PBEsol predicts that orthorhombic ordered Mg0.5Cd0.5GaAlO4 (space group Imm2) (uniaxial strain ε = +1% along [100]) has a mean electron mass of 0.28 m_e.
PBE+SOC predicts that monoclinic ordered Ga1.5Al0.5O3 (space group Cm) (under biaxial strain of +0.5% in the (100) plane) has a mean electron mass of 0.26 m_e.
PBE predicts that monoclinic ordered CuAlSe1.5Te0.5 (space group C2) (uniaxial strain ε = -0.8% along [100]) has a mean electron mass of 0.11 m_e.
PBEsol gives cubic Sr2HfSnO6 (space group Fm-3m) (at the lattice parameters of Sr2HfGeO6) a mean electron mass of 0.36 m_e.
GLLB-SC gives SnGe7Se8 (space group Cm) (+0.8% biaxial strain in the (001) plane) (remark: doubtful) a mean electron mass of 0.27 m_e.
PBE+D3 gives an atomically thin sheet of ordered In0.75Ga0.25S (biaxial in-plane strain ε = -0.5%) a mean electron mass of 0.26 m_e.
PBE gives tetragonal Al3AsSb2 (space group P-4m2) (uniaxial strain ε = +0.75% along [001]) a mean electron mass of 0.11 m_e.
LDA gives rhombohedral InAlO3 (space group R3c) a mean electron mass of 0.28 m_e.